Simulation summary

DFT-r2SCAN gives LaGa2AlSb4 (C2/m) a volume of 26.5 Å³ per atom. DFT-r2SCAN predicts that Rb3YBr6 (R-3) (constrained to the Rb3ScBr6 lattice) has a mean distance to the nearest neighbour of 2.948 Å and a mean distance from the Y site to its 6 nearest neighbours of 2.779 Å. B1WC predicts that LaYCu2O2Te2 (P4mm) has a computed smallest direct gap of 2.420 eV. DFT-PBEsol predicts that ordered Hg0.2Zn0.8Se0.4Te0.6 (R3m) (-1.2% [11-20] uniaxial strain) has an energy relative to the unstrained cell of 0.607 meV/atom and a uniaxial stress, positive in tension of -0.657 GPa. HISS+SOC predicts that SrIrAl4Si2 (P4/mmm) (constrained to the CaIrAl4Si2 lattice) has a density of states within about 0.2 eV of the Fermi level of 0.154 states/eV per atom. DFT-HSE06 gives Ni4AuSn3 (P4/mmm) (remark: doubtful: it includes the strain energy of another functional's geometry) an energy of formation of -0.12 eV per atom. DFT-PBEsol predicts that Hg2Zn4S3Se3 (P3m1) has a volume of 22.7 Å³ per atom. DFT-r2SCAN gives Al5AsSb4 (Imm2) a hole mass (harmonic mean over directions) of 0.310 m_e.